First-principles data

ZnMgS₂ [Cm], T = 300 K; DFT (r2SCAN); lattice thermal conductivity κL of an individual 100 nm crystallite along the a axis: 5.7 W m-1 K-1; b-axis κph within one 100 nm crystallite: 8.4 W m-1 K-1; single-grain lattice thermal conductivity κl (c axis, 100 nm grain): 5.3 W m-1 K-1
Sc2WO6 [P42/mnm], at 300 K; DFT (r2SCAN); lattice thermal conductivity κL of an individual 100 nm crystallite along the a axis: 6.9 W m-1 K-1; b-axis κph within one 100 nm crystallite: 6.9 W m-1 K-1; single-grain lattice thermal conductivity κl (c axis, 100 nm grain): 5.4 W m-1 K-1